DFT results

[ωB97M-V/SMD//B3LYP-D4] third transition state in the aqueous cleavage of the Si-Si bond of SiF3-Si(OH)3 (a cluster model of silicon) by HF, 3 further explicit waters, etchant at 1 mol/L, associative path; at this point: H transfer: intrinsic atomic orbital charge on the central Si = 2.06 e, intrinsic atomic orbital charge on the leaving Si = 1.13 e
[ωB97M-V/SMD//B3LYP-D4] the second transition state in the aqueous cleavage of the Si-Ge bond of SiH3-GeH3 (a cluster model of SiGe) by water (helped by H3PO4), 3 further explicit waters, etchant at 1 mol/L, direct path with no adduct; at this point: 2 H transfers: intrinsic atomic orbital charge on the central Si = 1.01 e, intrinsic atomic orbital charge on the leaving Ge = -0.16 e
[ωB97M-V/SMD//B3LYP-D4] Si(GeH3)2(OH)-GeH3 cluster model of SiGe at the second transition state of H3PO4-mediated Si–Ge bond hydrolysis in water, 3 further explicit waters, etchant at 1 mol/L, direct path with no adduct; at this point: 2 H transfers: intrinsic atomic orbital charge on the central Si = 1.09 e, intrinsic atomic orbital charge on the leaving Ge = -0.11 e